DFT results

hexagonal N₆Ta₅ (space group P6₃/mcm), Sn-for-N substitution
functional: PBEsol on r2SCAN geometries
remark: not checked against measurements
solution energy (against bulk Sn and N2): 6.74 eV